| Formula | Space group | Functional | Result |
|---|---|---|---|
| Nb$_{5}$C$_{6}$ | P6$_{3}$/mcm | DFT-PBEsol | density 6.913 g/cm³; mean distance to the nearest neighbour 2.193 Å; lattice constant a 5.465 Å; lattice constant c 9.969 Å; mean distance from the C site to its 5 nearest neighbours 2.197 Å |
| Pb$_{3}$ZnO$_{4}$ | Cm | rev-vdW-DF2 | density 8.268 g/cm³; mean distance to the nearest neighbour 2.245 Å; lattice constant a 6.644 Å; lattice constant b 3.835 Å; lattice constant c 23.79 Å; β of the conventional cell 95.46 ° |